Calculated properties

* hydroxylated m-HfO2(-111) with terminal and bridging OH coverages of 2.3 and 2.3 nm⁻², surface Hf atom (bonded to 6 O, and to Cl of the adsorbate; 2.0 Å below the adsorbate-free surface's top heavy atom; one of 3 alike) beside the adsorbed product of the step O-H* + MoOCl4 → O-MoOCl3* + HCl, θ = 0.76 nm⁻²: r2SCAN+rVV10 (remark: the product may have lower forms) min. Hf-O bond distance 2.01 Å, maximum bond distance r_max(Hf–O) 2.18 Å, hafnium–chlorine bond distance to the adsorbate 2.70 Å